Simulation summary

Calculations on Al₆Ga₂N₇P [P3m1] with GGA-PBEsol yield a formation energy of -1.07 eV/atom.